Simulation summary

r2SCAN+U gives NaCr(SO₄)₂ (#12) a density of 3.07 g cm⁻³.

DFT (r2SCAN) gives Li2MnFe2O5 (P1) a magnetization M of 0.00 μB per atom.

r2SCAN+rVV10 predicts that Li7LaGe2 (R-3m) has a cell volume per atom of 19.6 Å^3/atom.

DFT-PBE gives VGa3 (I4/mmm) a G-modulus of 79 GPa and a tensile modulus of 192 GPa.